Simulation summary

Task: estimate the B3LYP-D4/C-PCM result for the second transition state in the aqueous cleavage of the Sn-O bond of Sn(OH)3-OSn(OH)3 (a cluster model of SnO2) by acetic acid (3 further explicit waters, etchant at 1 mol/L, a path on which the metal first binds the new group; at this point: Sn-O breaks and H transfer).
Answer: Sn-O bond distance (bond to the leaving group) 2.850 angstrom and magnitude of the imaginary wavenumber 82 cm⁻¹